DFT results

According to r2SCAN, MgPdCu₂ in P4/mmm has an interband part of Im ε(ω) at a photon energy of 3 eV of 8.1 and an interband part of Im ε(ω) at a photon energy of 5 eV of 5.9.

At the r2SCAN level, Mg₃Si₆As₈ in P4₃32 shows an EFG Vzz (Si) of 3.05 ×10²¹ V/m² and an EFG asymmetry (Si) of 0.98.

According to r2SCAN+rVV10, Al₃Te₃I in Pnma has a Pugh's ductility index (B/G) of 1.63, a longitudinal sound velocity of 2.72 km/s, a transverse sound velocity of 1.58 km/s, an average speed of sound of 1.75 km/s, a Debye temperature of 163 K and a κL,min of 0.32 W/mK.

At the r2SCAN level, orthogersdorffite (NiAsS) shows a magnetic moment at the Ni site of 0.62 μB and a magnetic moment at the S site of 0.09 μB.

According to r2SCAN+rVV10, C₅H₃CuN₅O₂ in C2/c has a mh* along a of 7.3 m0.

According to r2SCAN, ZrTi₂Te in Cmcm has an absorption cross section per particle volume (C_abs/V) for a small sphere immersed in water, 400 to 700 nm of 14 μm²/μm³ and an absorption cross section per particle volume (C_abs/V) for a small sphere immersed in water, 700 to 1350 nm of 5.2 μm²/μm³.

At the r2SCAN shifted to the HSE06 gap level, CaTiO3 in R-3c shows a n(E ⊥ c) at 589 nm of 2.32 and a refractive index along the c axis at 589 nm of 2.30. In experiments on CaTiO3 (perovskite, Pnma), the refractive index is 2.34 (at 589 nm) and the refractive index is 2.34 (natural mineral).

At the HSE06 level, FrMn(SeO₄)₂ in C2/m shows a maximum absolute local magnetic moment on Mn (atomic-sphere integration) of 3.39 μB.

According to r2SCAN, Sr₂CmOsO₆ in P2₁/c has a total magnetic moment of 4 μB per formula unit and a saturation magnetization of 0.33 T.

According to r2SCAN+rVV10, Y₃MgIn₃Te₈ in R3̄m has a number of electrons in occupied 5p states per Te atom of 4.6 and an occupied Te 5p band centre relative to EF of -2.39 eV.

At the r2SCAN level, Sc₂NiPd₅ in Pbam shows a DOS at the Fermi level of 0.52 per eV per atom.

According to r2SCAN, Mg₂CuAu₃ in Cmmm has an E_f of -0.42 eV/atom.

According to r2SCAN+U, CuMg₄O₅ in I4/mmm has an average Bader volume of Cu of 8.5 Å^3, an average Bader volume of Mg of 4.5 Å^3 and an average Bader volume of O of 13.4 Å^3.

According to r2SCAN, Cu₃TeS₃Cl in R3m has a C11 of 96.8 GPa, a C12 of 42.2 GPa, a C13 of 38.8 GPa, a C33 of 110 GPa, a C44 of 8.7 GPa and a C14 of -4.7 GPa.

According to r2SCAN, Mg₄Pt₂InGe in P6̄m2 has an interband part of Im ε(ω) at a photon energy of 3 eV of 11 and an interband part of Im ε(ω) at a photon energy of 5 eV of 6.8.

According to r2SCAN+U, Ni₂V₃W(PO₄)₆ in P1 has a saturation magnetization of 0.027 T.